First-principles data

In12P10S3 (space group R3), light: lamp, lifetime: 1, gap: G0W0, bands: semilocal by a photovoltaic cell's simulation (drift-diffusion, with G0W0's gap and AMSET on r2SCAN's bands) -> power conversion efficiency under lamp illumination 25.8 %, PV cell open circuit voltage under lamp irradiation 0.72 V, short-circuit current density J<sub>sc</sub> normalized to lamp irradiance 472 mA/W, fill factor under lamp illumination 76 %